Crystal & Space group & Method & Remark & Result \\
\hline
trigonal BaRhV$_2$O$_8$ (barium rhodium vanadium oxide) & P-3, #147 & r2SCAN & - & volume per atom 14 Å3/atom \\
alpha-manganese(II) orthogermanate & - & r²SCAN+U & - & max. atomic-sphere spin moment m$_s$ 4.26 μB; average spin splitting in the highest 1 eV of occupied states 0.020 eV; mean spin-splitting energy over the first 1 eV of the unoccupied bands 0.009 eV; stabilization energy of the best altermagnetic state over the best competing magnetic state 1.5 meV per magnetic atom \\
BiCuCr2O8 & I-4m2 & r²SCAN+U & - & magnitude of e²qQ/h at the Cu site 1.74 MHz; highest Cu NQR frequency 0.870 MHz \\
C36 HfFe$_2$ & - & r2SCAN & - & N(E$_F$) 0.52 per eV per atom \\
monoclinic PtH$_2$Cl$_6$ & C2/c, #15 & r²SCAN+rVV10 & - & energy above the convex hull 14 meV per atom; cohesive energy 2.70 eV per atom; mass per unit volume 3.49 g/cm3; E$_{form}$ (SOC) -0.630 eV per atom \\
rhombohedral Tl$_4$TmY$_3$S$_8$ (thallium thulium yttrium sulfide) & R-3m, #166 & HSE06 & 4f levels left out & computed band gap in the presence of spin-orbit coupling 1.84 eV \\
monoclinic Bi$_4$MnS$_7$ (bismuth manganese sulfide) & C2/m, #12 & r2SCAN & - & occupied S 3p band centre relative to the VBM -2.71 eV \\
orthorhombic PrMn$_2$O$_5$ (praseodymium manganese oxide) & Pbam, #55 & r²SCAN+U & 4f levels left out; 4f moments left out & pressure derivative of the band gap 3.8 meV/GPa; computed ∂E$_g$/∂(ln V) -0.61 eV; computed direct-gap volume deformation potential a$_V$ -0.62 eV; log-log slope of magnetic moment versus volume 0.33; bulk modulus of elasticity 161 GPa \\